DFT results

rev-vdW-DF2 predicts that Ni(tmeda)(C2H4)Cl adsorbed on Al-terminated NiAl(100) (tmeda: tetramethylethylenediamine) (remark: a bond is so stretched that an adsorbate may be little more than its pieces; some starts fell apart, so it may be short-lived) has a net Bader charge on the adsorbate of -2.00 e, a work function change on adsorption (one adsorbate per 1.49 nm²) of -1.12 eV and a highest harmonic wavenumber of the adsorbate of 3054 cm-1.
r²SCAN+rVV10 gives acetylacetone (enol) adsorbed on GaAs(100)-(2×2), ending in As dimers with one H each (coverage 0.78 per nm², intact) a net Bader charge on the adsorbate of -0.05 e and a vacuum level shift on adsorption of -0.80 eV.
r²SCAN+rVV10 gives Si2H6 on pristine cubic (bixbyite) In2O3(111) (molecular adsorbate, areal density 0.56 nm⁻²) (remark: at best metastable, as a reacted form is lower in r2SCAN+rVV10; some Bader basins are ill defined) a net Bader charge on the adsorbate of 0.03 e.
r²SCAN+rVV10 gives EtCOOH adsorbed on bare monoclinic ZrO2(-111) (molecular adsorbate, areal density 0.75 nm⁻²) (remark: at best metastable, as a reacted form is lower in r2SCAN+rVV10; a bond of the surface opens) a net Bader charge on the adsorbate of -0.10 e and a vacuum level shift on adsorption of -0.19 eV.
r²SCAN+rVV10 predicts that BCl3 on unpassivated, bare Ru(10-10) (molecular adsorbate, areal density 1.09 nm⁻²) (remark: at best metastable, as a reacted form is lower in r2SCAN+rVV10) has a net Bader charge on the adsorbate of -0.62 e and a work function change on adsorption of -0.15 eV.
rev-vdW-DF2 predicts that c-CH(O)CHCHCHCH/Rh(100) has a net Bader charge on the adsorbate of -0.57 e, a work function change on adsorption (one adsorbate per 1.16 nm²) of -0.73 eV and a highest harmonic wavenumber of the adsorbate of 3076 cm-1.
r²SCAN+rVV10 predicts that Hf(NMe2)4 adsorbed on hydroxylated MgO(111), with 13.1 bridging OH per nm² (molecular adsorbate, areal density 1.09 nm⁻²) has a net Bader charge on the adsorbate of 0.03 e and a vacuum level shift on adsorption of 1.32 eV.
rev-vdW-DF2 gives Ni(iPr-amd)2 adsorbed on Ni/Si-terminated NiSi(111) precovered with 3.9 I per nm² (1.54 nm² cell, iPr-amd: N,N'-diisopropylacetamidinate) a net Bader charge on the adsorbate of 0.27 e, a work function change on adsorption of -0.91 eV and a highest harmonic wavenumber of the adsorbate of 3081 cm-1.
rev-vdW-DF2 gives CF3C(O)CO on Ir(100) a net Bader charge on the adsorbate of -0.75 e, a work function change on adsorption (one adsorbate per 1.19 nm²) of 0.46 eV and a highest harmonic wavenumber of the adsorbate of 1697 cm-1.
r²SCAN+rVV10 gives atomic N adsorbed on bare amorphous Al2O3 (coverage 0.90 per nm²) (remark: one small patch, and a learned potential made the glass) a net Bader charge on the adsorbate of -0.57 e, a vacuum level shift on adsorption of 0.36 eV and a magnitude of the adsorbate's Hirshfeld spin moment of 0.79 μB.
rev-vdW-DF2 predicts that cyclo[C(CH3)(Si)CHCHCHCH] on ZrSi2(021) with Si termination (cell axes ordered c < a < b) has a net Bader charge on the adsorbate of -0.16 e, a work function change on adsorption (one adsorbate per 0.92 nm²) of -0.60 eV and a highest harmonic wavenumber of the adsorbate of 3133 cm-1.
rev-vdW-DF2 predicts that Al(C2H5)3_ad on the Al3Sc(111) facet terminated by both Al and Sc and already bearing N(CH3)2 at a surface density of 3.4 nm⁻² (in-plane cell area 1.16 nm²) has a net Bader charge on the adsorbate of -0.02 e, a work function change on adsorption of 0.08 eV and a highest harmonic wavenumber of the adsorbate of 2979 cm-1.